compound; system; functional; remark; result
Mg at the Sc site of the Σ11 (113) symmetric tilt grain boundary about [1-10] in L1₂ Al3Sc; segregant areal density 1.81 nm^-2; PBEsol + Landauer transport; "the same calculation in r2SCAN missed its lab check on pure metals' clean boundaries; may not be converged"; "impurity-induced excess boundary resistance (resistance × area) -0.13 fΩ m²; resistance-area product 1.58 fΩ m²; mean electron reflection probability 47.6 %; Landauer conductance per unit cross-sectional area 0.3014 ×10¹⁵ S/m²"
uncoated AlN(10-10) substrate; ordered monolayer of the sulfonic acid C12H26O3S (R-SO3H → RSO3* + H*, R = dodecyl, H* on a surface anion), molecular coverage 4.32 nm⁻², 2 per periodic cell; rev-vdW-DF2; "this kind of calculation missed its lab check; such changes were mostly too negative"; coating-induced vacuum level shift without band bending -0.61 eV